First-principles data

optB88-vdW//rev-vdW-DF2 run on AlI3 on Al/Ni-terminated NiAl(110) with 7.5 preadsorbed Cl atoms/nm², in-plane cell area 0.94 nm² (remark: the same calculation in rev-vdW-DF2 missed its lab check on clean surfaces; it may split as it lands; it binds differently on the clean surface) finished: adsorption energy difference from the bare surface (positive if weaker) = 0.75 eV
r²SCAN+rVV10 run on wurtzite ZnO with Na on 25% of the cation sites and B on 25% of the cation sites, stress-free, one quasi-random Zn24Na12B12O48 cell finished: V per cation = 22.37 Å³, c/a lattice parameter ratio = 1.612, u_avg (wurtzite internal parameter) = 0.3793
r²SCAN+rVV10 run on initially bare 4H-SiC(11-20) after adsorption of 14.9 HCl per nm², surface area of 1.07 nm² per cell (remark: a rebuilt layer, which a real surface needn't reach) finished: n_bb,broken per simulation cell = 10
r²SCAN+rVV10 run on a shorted capacitor of tetragonal (P4mm) PbZr0.5Ti0.5O3 (001) between Al(001) electrodes, 16 cation planes thick, ending in (Zr,Ti)O2 below and PbO above, ordered alloy, fcc Al strained to fit the film, abrupt single-domain model, polarized away from the top interface (remark: not checked against measurements) finished: out-of-plane polarization at the film center normalized to the bulk value = 96 %
rev-vdW-DF2 run on CHCCH on Ni/Si-terminated NiSi(111) with 13.0 preadsorbed O atoms/nm², in-plane cell area 1.16 nm² (remark: the surface itself rearranges; the layer rearranges into a lower form than its reference; the layer has a lower arrangement that the search missed; may include a further rebuilding of the surface) finished: adsorbate net charge from Bader charge analysis = -2.74 e, ΔWF on adsorption = -0.45 eV, highest harmonic wavenumber of the adsorbate = 3047 cm-1
harmonic transition-state theory on rev-vdW-DF2 run on the reaction HI* + O* → OH* + I* on Mo(110) precovered with 10.7 O per nm², 1.12 nm² cell (remark: this method missed its lab check on clean surfaces' barriers; the layer has a lower arrangement that the search missed) finished: log10 of the site-normalized forward rate constant in s⁻¹ at unit coverages, 200 °C = 5.7, log10 of the site-normalized forward rate constant in s⁻¹ at unit coverages, 300 °C = 6.9, log10 of the site-normalized forward rate constant in s⁻¹ at unit coverages, 400 °C = 7.8, log10 of the reverse rate coefficient in s⁻¹ per surface site at 300 °C, for unit coverages of the reacting species = -2.3
PBEsol ΔSCF on HSE06 geometries run on SiO2 on Si0.75Ge0.25(001) strained to Si, O atom (bonded to 2 Si at 1.61 to 1.67 Å with an angle of 131°; 3.1 Å from the defect's centre; 1.5 Å into the amorphous SiO2 from the interface) at a Si dangling bond (backed by two Si and one Ge, a centre of the Pb family) (charge -1; 0.7 Å into the Si0.75Ge0.25 from the interface) in a stack (remark: atoms' shifts narrowly missed their lab check; one small model of the interface; the alloy is an ordered stand-in) finished: O 1s CLS vs. the same atom with the defect absent = -0.58 eV, initial-state component of the O 1s CLS vs. the same atom in the defect-free cell = -0.54 eV, final-state component of the O 1s CLS vs. the same atom in the defect-free cell = -0.04 eV
DFT (PBEsol) run on metallic rhodium [Fm-3m, no. 225], adsorbed atomic N on the (111) surface, (332) vicinal, no reconstruction, step B (close-packed, triangular microfacet), 12.3 Å terraces, 1 N/8.0 Å of step (remark: the same calculation in r2SCAN+rVV10 missed its lab check) finished: step binding energy (most stable step site vs. most stable terrace site, positive if the step is favored) = -0.06 eV, step energy change Δβ per unit length (N moved from terrace to step) = 8 meV/Å, log10 of the step-to-terrace site occupancy ratio (most stable site of each, dilute Boltzmann estimate at 25 °C) = -1.1, log10 of the step-to-terrace site occupancy ratio (most stable site of each, dilute Boltzmann estimate at 200 °C) = -0.7, log10 of the step-to-terrace site occupancy ratio (most stable site of each, dilute Boltzmann estimate at 400 °C) = -0.5